PBEsol on HSE06 geometries gives a Ta_Si center in 4H-CSi (4H polytype, charge -1, spin 1, on the quasi-cubic site of Si, about C3v symmetry, nucleus: Ta with 5 C at 2.07 to 2.77 Å, part of the defect and with the most spin) (remark: transition-metal guests' couplings missed their lab check; the orbital term is left out, and may be large; the isotropic part lacks core polarization) an axial component b of the ¹⁸¹Ta hyperfine tensor (A∥ = A_iso + 2b) of 12.2 MHz.